Computed values

tetragonal Sr2TiO4(001)/TiO2(112) (I41/amd) heterojunction; r²SCAN+rVV10 with HSE06 band edges; valence band lineup (Sr2TiO4 measured from TiO2) 2.64 eV; conduction band lineup (Sr2TiO4 measured from TiO2) 2.58 eV
hexagonal CdSe(11-20)/monoclinic La2SiO5(100) heterojunction; r²SCAN+rVV10 with HSE06 band edges; valence band lineup (CdSe measured from La2SiO5) 1.84 eV; conduction band lineup (CdSe measured from La2SiO5) -2.94 eV